Calculated properties

According to mBEEF, cadmium substituting for silicon in sinoite (disilicon dinitride oxide) (1 in 16) (remark: doubtful: it includes the strain energy of another functional's geometry) has a ΔE$_{sub}$ of 9.34 eV.

According to PBEsol+DMFT, MnIr$_{2}$Ga$_{4}$ (C2/m) has a long-time d-shell moment in the paramagnet (maximum over sites) of 3.106 Bohr magnetons and a largest instantaneous d-electron local moment of 3.337 Bohr magnetons.

According to DFT-PBEsol, the (11-20) surface of Cd2Zn3Se5 (R3m) (4.1 Å film) has an E$_{vac}$ − E$_{CBM}$ of 3.63 eV.

At the DFT-HSE06 level, Sc substituting for Ti in K2TiS3 (C2/c) (1 in 4) shows a calculated maximum gap around the Fermi energy of 1.769 eV and a calculated occupied-unoccupied gap of 0.000 eV.

At the DFT (LDA) level, ZrTa$_{4}$Nb$_{3}$N$_{8}$ (P3m1) (remark: doubtful) shows a mean density of states in a window of roughly ±0.4 eV centred on E$_{F}$ of 0.242 states/eV per atom.

At the DFT-r2SCAN level, copper substituting for cobalt in TaCoAl$_{5}$ (P4/mmm) (1 in 4) shows a mean density of states in a window of roughly ±0.4 eV centred on E$_{F}$ of 0.440 states/eV per atom.

In the lab, NpN (Fm-3m) shows an ordered moment of 1.4 μB (for Np). According to DFT-r2SCAN, neptunium nitride (NpN) (Fm$\bar{3}$m) has a mean density of states in a window of roughly ±0.2 eV centred on E$_{F}$ of 1.502 states/eV per atom, a mean carrier speed at the Fermi energy of 1.991 10⁵ m/s, a spin polarization around the Fermi energy of 61.32 % and a maximum atom-resolved spin moment of 3.269 Bohr magnetons.

According to MS-B86bl, Pd$_{2}$PtB$_{2}$ (C2) has a volume of 12.0 A^3/atom.

At the DFT (LDA) level, a (100)-oriented surface of Cu$_{2}$AlBS$_{4}$ (I$\bar{4}$) (10.1 Å film) shows a calculated smallest valence-to-conduction band gap at the same k-point of 1.062 eV.

At the BEEF-vdW level, neutral copper on the gold site in AgCu$_{4}$AuSn$_{2}$ (Amm2) (32-atom cell) shows a mean density of states in a window of roughly ±0.4 eV centred on E$_{F}$ of 0.265 states/eV per atom.

At the DFT-r2SCAN level, a (100)-oriented surface of Sn$_{4}$PSe$_{3}$ (I4/mmm) (5.8 Å film) (remark: doubtful) shows a mean density of states in a window of roughly ±0.2 eV centred on E$_{F}$ of 0.398 states/eV per atom.

At the r²SCAN+rVV10 level, neutral nitrogen at an interstitial site in Ti$_{3}$Ta$_{3}$C$_{4}$Si$_{2}$ (P$\bar{3}$m1) (48-atom cell, from the pure elements) (remark: doubtful: it includes the strain energy of another functional's geometry) shows a formation energy of -1.35 eV.

According to DFT-PBEsol, a (100)-oriented surface of Ti$_{6}$MoCu (I4/mmm) (6.4 Å film) has a mean density of states in a window of roughly ±0.2 eV centred on E$_{F}$ of 1.296 states/eV per atom.

At the r²SCAN-L level, a neutral missing lanthanum atom in Mg$_{8}$LaAg$_{4}$ (I4/mmm) (52-atom cell, from the pure elements) (remark: doubtful: it includes the strain energy of another functional's geometry) shows a formation energy of 2.37 eV.

At the r²SCAN+rVV10 level, neutral iron on the lanthanum site in lanthanum ferrite (LaFeO$_{3}$) (Imma) (40-atom cell, from the pure elements) (remark: doubtful: it includes the strain energy of another functional's geometry) shows a formation energy of 7.77 eV.

At the DFT-HSE06 level, La2RuIrP2O2 (P-4m2) shows a mean density of states in a window of roughly ±0.4 eV centred on E$_{F}$ of 0.132 states/eV per atom.

At the DFT-r2SCAN level, CrFe$_{3}$Ir$_{4}$ (I4/mmm) (remark: doubtful) shows a mean density of states in a window of roughly ±0.2 eV centred on E$_{F}$ of 0.856 states/eV per atom, a spin polarization around the Fermi energy of 4.88 % and a maximum atom-resolved spin moment of 2.894 Bohr magnetons.

According to DFT-PBEsol, La$_{2}$Pt$_{8}$Cu$_{2}$Al$_{3}$Ga (Pm) has a formation energy of -0.82 eV atom⁻¹.

According to rev-vdW-DF2, a neutral missing tantalum atom in TaV$_{2}$Ru (F$\bar{4}$3m) (32-atom cell) has a mean density of states in a window of roughly ±0.4 eV centred on E$_{F}$ of 0.931 states/eV per atom.

When GeS2 (phase not stated) is measured, the band gap is 3.4 eV. At the DFT (LDA) level, germanium disulfide (GeS$_{2}$) (I$\bar{4}$2d) (remark: doubtful: it relaxed to a cell whose proportions differ from the given one's by over 8%) shows a calculated maximum gap around the Fermi energy of 2.226 eV and a calculated occupied-unoccupied gap of 2.226 eV.

According to SOGGA, As substituting for Si (4-fold site) in Ba2MgAu4Si3 (P-4m2) (1 in 12) has a mean density of states in a window of roughly ±0.4 eV centred on E$_{F}$ of 0.434 states/eV per atom.

At the DFT-r2SCAN level, SrCuInSeS$_{2}$ (Cmc2$_{1}$) shows an effective mass of electrons of 0.22 mₑ.

According to DFT-HSE06, a (010)-oriented surface of Au$_{3}$In$_{2}$Sn (P2$_{1}$/m) (3.8 Å film) (remark: doubtful: it includes the strain energy of another functional's geometry) has an E$_{surf}$ of 0.54 J/m^2.

According to DFT (LDA), a (11$\bar{2}$0)-oriented surface of Pt$_{2}$Cu$_{3}$Al$_{2}$ (R3m) (5.5 Å film) has a mean density of states in a window of roughly ±0.2 eV centred on E$_{F}$ of 0.398 states/eV per atom.

According to DFT-r2SCAN, a neutral C-on-N antisite in Hf4TiCN4 (I4/m) (30-atom cell) has a mean density of states in a window of roughly ±0.4 eV centred on E$_{F}$ of 0.288 states/eV per atom.

According to DFT-r2SCAN, tantalum substituting for germanium in beta-germanium nitride (1 in 12) has a lattice constant a of 8.054 Å, a length of lattice vector c of 3.126 Å, an average distance from the dopant site to its 4 nearest neighbors of 1.966 Å and a change in cell volume per atom of 2.561 %.

At the r²SCAN+SOC level, the (100) surface of SrRhSn (P4/nmm) (13.4 Å film) (remark: doubtful: it includes the strain energy of another functional's geometry) shows an E$_{surf}$ of 0.71 J/m^2.

At the HSEsol level, a neutral missing germanium atom in Pd$_{5}$InGe (P4/mmm) (28-atom cell) shows a mean density of states in a window of roughly ±0.4 eV centred on E$_{F}$ of 0.315 states/eV per atom.

At the DFT-HSE06 level, Be2Cd3SSe4 (Imm2) shows a volume of 22.9 A^3/atom.

According to DFT-r2SCAN, neutral arsenic on the manganese site in ZnMnAsO (P4/nmm) (32-atom cell) has an average outward relaxation of the first-neighbor shell around the defect of 0.045 Å and a greatest distance moved by any host atom of 0.153 Å.

At the HISS level, a (11$\bar{2}$0)-oriented surface of MgLaPd$_{2}$ (R$\bar{3}$m) (9.0 Å film) shows a calculated band-gap energy of 0.00 eV.

According to DFT-r2SCAN, a neutral Cd-on-Po antisite in CdPo (F-43m) (32-atom cell, Cd-rich) has a formation energy of 2.22 eV.